Calculated properties

Compound, Symmetry, Case, Method, Remark, Relative volume variation [%]
PtAu2AgIn2, "R3m, No. 160", at 3 gigapascals, r2SCAN, -, -2.846
C28H12F4N4O2S2, "P-1, No. 2", at 1 gigapascals, r²SCAN+D3(BJ), doubtful: two programs disagree under rVV10, -5.982
strontium dioxide (SrO2), "I4/mmm, No. 139", at 9 gigapascals, HSE06, -, -8.550
TaW2S2Se4, "P3m1, No. 156", at 1 gigapascals, r²SCAN+D3(BJ), -, -2.181
CuPS3, P42/mnm, at 4 GPa, HSE06, -, -12.68
Gd3AlO, "P-4m2, No. 115", at 3 gigapascals, PBEsol, -, -3.248
NiCu3Al, "I4mm, No. 107", at 2.5 gigapascals, r2SCAN, -, -1.480
Ni3Pt4Cu, "P4/mmm, No. 123", at 2.5 gigapascals, PBEsol, -, -0.993